Simulation summary

HSE run on tetragonal BaSrMn2O5 in P4/mmm, Zn on the Mn site, 1 in 8 (remark: not the ground state) finished: N(E) within ~0.4 eV of EF = 0.095 states/eV per atom, electron spin polarization in an energy window around EF = 100 %, total spin moment per cell = 27 Bohr magnetons, largest local spin magnetic moment μ_spin = 3.496 Bohr magnetons